Simulation summary

| Compound | Space group | Case | Theory | Remark | Result |
|---|---|---|---|---|---|
| Zn2VN3 | Cmc21 | interstitial V | HSE | further charges may be stable | (4+/3+) transition level above the valence band 0.63 eV; (4+/3+) transition level below the conduction band 1.72 eV; (3+/2+) triple donor level above the valence band 1.24 eV; (3+/2+) triple donor level below the conduction band 1.11 eV; (2+/+) double donor level above the valence band 1.71 eV; (2+/+) double donor level below the conduction band 0.64 eV |
| Cu2CdSiSeS3 | Cm | F on S's site, site 4b at 0.36 0.28 0.23 | DD-RSH-CAM | - | (+/0) donor level above the valence band 2.30 eV; (+/0) donor level below the conduction band 0.36 eV; (0/−) acceptor level above the valence band 2.50 eV; (0/−) acceptor level below the conduction band 0.16 eV |
| Cu6SnWS8 | F-43m | Sn on Cu's site | DD-RSH-CAM | further charges may be stable | (+/0) donor level above the valence band 2.13 eV; (+/0) donor level below the conduction band 0.05 eV |
| triclinic BaY₂Si₂O₇F₂ | P1̄, No. 2 | O-site Cl (ClO), atomic position 2i: 0.29, 0.55, 0.64 | r2SCAN with HSE06 band edges | further charges may be stable | (+/−) transition level above the valence band 4.92 eV; (+/−) transition level below the conduction band 2.01 eV |